Computed values

DFT-HSE06 run on HfS2 [P6_3/mmc] finished: computed least direct gap = 1.83 eV
DFT-HSE06 run on CaNiCo2O6 [Cmcm] finished: computed least direct gap = 2.90 eV